Calculated properties

reaction Ti(N(CH3)2)2(HCl)(NH2)Cl* → Ti(N(CH3)2)2(NH2)Cl* + HCl* on N/Ti-terminated TiN(100) by harmonic transition-state theory on r²SCAN+rVV10//rev-vdW-DF2 (remark: the same calculation in rev-vdW-DF2 missed its lab check on barriers; freeing the products takes more than this barrier; only an estimate, as no saddle converged; a reactant or product has no intact minimum) => 200 °C forward rate constant, log10(k/s⁻¹) 10.4, 300 °C forward rate constant, log10(k/s⁻¹) 10.8, 400 °C forward rate constant, log10(k/s⁻¹) 11.1
monoclinic hafnia, C at the O position, charge -1, spin 1/2, on the O site with 4 Hf at a mean 2.20 Å, about C1 symmetry, nucleus: O with 3 Hf at 2.04 to 2.15 Å, 2.91 Å from the atom with the most spin by DFT-HSE06 (remark: this charge is never the stable one) => principal component of A(¹⁷O) with the smallest absolute value -4.35 MHz, ¹⁷O HFC principal value Aii (second largest in magnitude) -4.46 MHz, ¹⁷O A-tensor eigenvalue of largest magnitude -16.8 MHz, core spin-polarisation contribution to A_iso(¹⁷O) 3.21 MHz
hexagonal La2O3 (space group P-3m1), Ge on La's site, charge -1, atom: Ge with 3 O at 1.91 to 2.08 Å, part of the defect by HSE06 ΔSCF on r²SCAN geometries (remark: such values missed their lab check) => Ge 2p binding energy minus that of germanium substituting for lanthanum in charge state +1 -1.34 eV
wurtzite AlN with In on 16.7% of the cation sites, stress-free, one quasi-random Al40In8N48 cell by DFT-PBEsol (remark: not checked against measurements) => cell parameter a 3.179 Å, unit-cell dimension along the c axis 5.113 Å